Computed values

According to one-shot HSE06 on r2SCAN+rVV10 orbitals and geometries, an m-ZrO₂ (011) slab in vacuum (P21/c, 8 cation layers) (1 O per face in a 38 Å² surface unit cell, each replaced with 2 F) (remark: not checked against measurements) has a surface energy σ (mean of both faces, relative to the crystal and free HF and H2O at 0 K) of 0.15 J m⁻², an energy above the monoclinic bulk (space group P21/c), with HF and H₂O referenced to the free molecules at 0 K of 43.1 meV per cation, an energy of the exchange reaction between the bare film and HF, evolving H₂O, per O replaced by 2 F (negative if exothermic) of -3.173 eV and an IE shift vs. bare film (from bulk E_v, avg. of both faces) of 1.92 eV.
According to r2SCAN+rVV10, a freestanding nanosheet of polar Pmn2_1-phase HfO₂ with (100) faces and 3 cation layers (pristine surface, indexed using lattice parameters 3.4, 5.1 and 3.8 Å) (remark: not checked against measurements; it may have no barrier to the lower form; only metastable) has a surface energy σ (mean of both faces) of 2.37 J m⁻², a relative energy with the bulk monoclinic (P21/c) phase set to zero of 2022.3 meV per cation, an E − E_min (E_min: lowest energy found for this film) of 272 meV per cation and an absolute value of the vacuum-level discontinuity across the film of 0.00 eV.